DFT results

formula, space group, system, theory, theoretical bandgap [eV], expt.
LaB12, #225, -, GGA-PBE, 0.00, -
BaNaCl3, #63, -, r²SCAN+rVV10, 5.37, -
MnY2S4, #36, -, GGA-PBE, 0.65, -
HgRbCsCl4, #40, start: r²SCAN, GW (G0W0 from r²SCAN), 5.88, -
Cu3SrBa2O6, #12, -, HSE, 2.81, -
Sr3Ge2N2, #11, -, GGA-PBE, 0.00, -
VNaTeO6, #46, -, r²SCAN, 2.23, -
AgCo3N, #221, -, r²SCAN, 0.00, -
Co2BaS3, #63, -, HSE, 2.06, -
Fe2OF4, #139, -, r²SCAN+U, 3.99, -
Rb3PbSc2O4, P1, -, r²SCAN+rVV10, 0.57, -
BeMg2As2, #122, -, HSE, 1.38, -
SnGa4TeSe4, #160, -, HSE, 0.81, -
OsMgCe2, #123, -, r²SCAN, 0.00, -
LaRb3Br6, #146, -, an optimally tuned hybrid with spin-orbit coupling, 7.87, -
Hg3Te2I2, #155, -, G0W0 with spin-orbit coupling, 2.50, Hg3Te2I2 (C2/c): band gap = 1.93 eV